Computed values

r²SCAN run on Ba2Pd5Au12 (R-3m), interstitial Be finished: binding energy of one added Be atom = 0.34 eV, volume that one added Be atom takes up = 14.0 Å³, change of the cell's net moment with one Be atom added = 0.00 μB
r²SCAN run on Ti7SiN8 (Fm-3m), interstitial Be (remark: with the framework broken) finished: binding energy of one added Be atom = -2.96 eV
r²SCAN run on full-Heusler Co2MnSn, beryllium interstitial defect (remark: sensitive to the k-mesh) finished: binding energy of one added Be atom = -2.77 eV
r²SCAN run on RhZn (Pm-3m), interstitial Be finished: binding energy of one added Be atom = -1.21 eV, volume that one added Be atom takes up = 11.7 Å³, change of the cell's net moment with one Be atom added = 0.00 μB
r²SCAN run on HfGe (Pnma), interstitial Be finished: binding energy of one added Be atom = -2.36 eV, volume that one added Be atom takes up = 11.2 Å³, change of the cell's net moment with one Be atom added = 0.00 μB
r²SCAN run on CrB-type ZrSi, beryllium interstitial defect finished: binding energy of one added Be atom = -2.60 eV, volume that one added Be atom takes up = 10.6 Å³, change of the cell's net moment with one Be atom added = 0.00 μB
r²SCAN run on Sr2Fe2OSe2F2 (I4/mmm), interstitial Be (remark: with the framework broken) finished: binding energy of one added Be atom = -1.01 eV
r2SCAN+rVV10 run on BiIn2Te3 (Immm), interstitial Be finished: binding energy of one added Be atom = -0.99 eV, volume that one added Be atom takes up = 30.3 Å³, change of the cell's net moment with one Be atom added = 0.00 μB
r²SCAN run on Ni3Cu (I4/mmm, tetragonal), beryllium interstitial defect finished: binding energy of one added Be atom = -1.58 eV, volume that one added Be atom takes up = 10.6 Å³, change of the cell's net moment with one Be atom added = -1.08 μB
r²SCAN run on Hf5Ge4 (Pnma), interstitial Be finished: binding energy of one added Be atom = -1.63 eV, volume that one added Be atom takes up = 14.2 Å³, change of the cell's net moment with one Be atom added = 0.00 μB